Crystal & Space group & System & Method & Remark & Vacuum work function [eV] \\
\hline
CaZn2Sb2 & Amm2 & (010) surface, 12.9 Å film & PBEsol & - & 4.20 \\
Ca6ZnAl & I4/mmm & (100) surface, 7.9 Å film & PBEsol & - & 3.02 \\
RhZrSc$_4$ & C2/m, monoclinic & (110) slab, t$_{film}$ = 6.3 Å & vdW-DF-cx & - & 2.34 \\
RhIrBaP$_2$ & I-4m2, tetragonal & (100) slab, t$_{film}$ = 7.8 Å & PBEsol & doubtful: the cells may differ in a second way, such as a distortion that only some of them made, so their differences needn't come from the stated change & 3.91 \\